1. Ca4Ti4GeSi3O20 (P1): r²SCAN shifted to the HSE06 gap refractive index at 589 nm normal to the bc plane 1.94, nc(589 nm) 1.95, n (E ∥ b, λ = 589 nm) 2.11
2. orthorhombic La3ZnSi3 (Imm2, no. 44): DFT-r2SCAN V/N 25 Å³/atom